Within DFT-r2SCAN, In on a lattice site in 3C-elemental silver (1 of 27 replaced) is found to have an a of 4.118 Å, an average distance from the dopant site to its 12 nearest neighbors of 2.930 Å and a relative change in volume per atom of 1.074 %.